o-HfO₂ (Pca2₁, orthorhombic), complex formed by a Zr substitutional on Hf and a Zr substitutional on Hf, charge -1, spin 1/2, about C1 symmetry, nucleus: Zr with 7 O at 2.08 to 2.40 Å, part of the defect, 3.23 Å from the atom with the most spin | HSE06 hybrid DFT (remark: the electron may be partly the host's own) | net spin on the atom (in its Voronoi cell): 0.288 electrons | net s spin on the atom (in its PAW sphere): 0.021 electrons | net d spin on the atom (in its PAW sphere): 0.212 electrons | net f spin on the atom (in its PAW sphere): 0.001 electrons
4H-SiC (P6₃mc, hexagonal), Ag substitutional on Si, 4H polytype, charge -2, spin 1/2, on the hexagonal site of Si, about C1 symmetry, nucleus: Si with 4 C at 1.81 to 1.90 Å, 1.81 Å from the atom with the most spin, mean of 2 alike | DD-PBE0 on HSE06 geometries | net spin on the atom (in its Voronoi cell): 0.003 electrons